We ran r²SCAN+rVV10 on dicarbonyl(cyclopentadienyl)(ethyl)ruthenium adsorbed on a full inhibitor layer of acetylacetone (enol) (bound by Hacac → C5H7O2* + ½ H2; 3.4 per nm²) on bare TiN(100) (1.78 nm² cell) (remark: not checked against measurements; its electronic state is in doubt) and found that its non-dissociative adsorption energy (negative if bound) is -0.54 eV. When the reaction [C3H2N2]H* + HfCl4 → [C3H2N2]HfCl3* + HCl at a full inhibitor layer of imidazole (bound by imidazole → C3H3N2* + ½ H2; 6.1 per nm²) on bare W(110) (1.48 nm² cell, gas at 10 Pa) is calculated with transition-state theory on rev-vdW-DF2//r²SCAN+rVV10 (remark: not checked against measurements; with estimated vibrations), the log₁₀ of the net reaction rate per surface site (s⁻¹) at 150 °C, side reactions ignored is -15.9, the log₁₀ of the net reaction rate per surface site (s⁻¹) at 250 °C, side reactions ignored is -13.1 and the log₁₀ of the net reaction rate per surface site (s⁻¹) at 350 °C, side reactions ignored is -11.2. When the reaction [C4H9S]* + AlHMe2 → Me* + [C4H9S]AlHMe (AlHMe2 = hydridodimethylaluminium) at a full inhibitor layer of butanethiol (bound by BuSH → C4H9S* + ½ H2; 6.1 per nm²) on clean copper (111) surface (supercell area 1.48 nm², p_gas = 10 Pa) is calculated with transition-state theory on rev-vdW-DF2//r²SCAN+rVV10 (remark: not checked against measurements; from a constrained structure, not a true saddle; the top may be a constrained point on the way into the layer; with estimated vibrations), the Arrhenius activation energy referenced to the adsorbed state at 250 °C is 2.04 eV, the lg(k/s⁻¹) for the reaction starting from the adsorbed state, 250 °C is -6.9 and the log10 of the reaction probability at 250 °C is -20.9. When the reaction Ru(tmm)(CO)3 → Ru(tmm)(CO)2* + CO (Ru(tmm)(CO)3 = tricarbonyl(trimethylenemethane)ruthenium) at a full inhibitor layer of butanethiol (bound by BuSH + F* → C4H9S* + HF; 4.2 per nm²) on F-terminated amorphous HfO₂ (6.7 F nm⁻²) (supercell area 1.19 nm², p_gas = 10 Pa) is calculated with transition-state theory on rev-vdW-DF2//r²SCAN+rVV10 (remark: not checked against measurements; a higher saddle may lie on the way; a surface atom is drawn up, over an unknown barrier; an unconfirmed saddle; one patch of a glass that a learned potential made; the slab has a lower form; with estimated vibrations), the lg(k/s⁻¹) for the reaction starting from the adsorbed state, 250 °C is -16.8. We ran transition-state theory on optB88-vdW//r²SCAN+rVV10 on the reaction Mo(CO)6 → Mo(CO)5* + CO at a full inhibitor layer of (dimethylamino)dimethyl(octyl)silane (bound by SiMe2(nOct)(NMe2) + H* → SiC10H23* + C2H7N; 2.8 per nm²), less one molecule per cell, on a-SiO₂ slab with 4.1 surface OH per nm² (supercell area 1.45 nm², p_gas = 10 Pa) (remark: not checked against measurements; one patch of a glass that a learned potential made; the reference layer relaxed to a lower form; the slab has a lower form; with estimated vibrations) and found that its Arrhenius activation energy referenced to the adsorbed state at 250 °C is 1.52 eV, its lg(k/s⁻¹) for the reaction starting from the adsorbed state, 250 °C is -2.8, its lg(k_rev/s⁻¹), T = 250 °C is 5.4, its Arrhenius activation energy of the gaseous product's desorption step, 250 °C is 0.14 eV, its common logarithm of k_des in s⁻¹ for the volatile product at 250 °C is 12.1 and its log10 of the reaction probability at 250 °C is -13.1. When tetrakis(dimethylamido)hafnium adsorbed on a full inhibitor layer of (dimethylamino)dimethyl(octyl)silane (bound by SiMe2(nOct)(NMe2) → SiC12H28N* + ½ H2; 1.9 per nm²), less one molecule per cell, on bare Ru(0001) (1.57 nm² cell, gas at 10 Pa) is calculated with transition-state theory on optB88-vdW//r²SCAN+rVV10 (remark: not checked against measurements; a better pose may have been missed; the reference layer relaxed to a lower form; with estimated vibrations), the log10 of the fractional coverage of physisorbed or chemisorbed intact molecules in equilibrium with the gas at 250 °C, not counting reactions is -3.7.